When Hg2SeTe (R3m) is calculated with Stillinger-Weber (force field), the compression modulus is 46 GPa. We ran r2SCAN on SnIn2MgN4 (I-42m) and found that its compression modulus is 137 GPa.